Simulation summary

## V2MoSi (P42/mmc)
HSE06 results
elastic constant C33: 441.6 GPa
elastic constant C44: 111.2 GPa
Poisson's ratio (Hill average): 0.269
longitudinal speed of sound in a polycrystal: 7.616 km/s
transverse speed of sound in a polycrystal: 4.282 km/s
elastic Debye temperature: 599.7 K

## RbK2ReO4 (I-4)
PBEsol results
volume: 19 Å³/atom

## Ag2Al3 (R-3m), (10-11) surface, 10.2 Å film
r2SCAN results
work function: 4.3 eV

## Ge3C2 (Imm2)
PBEsol results
volume: 14 Å³/atom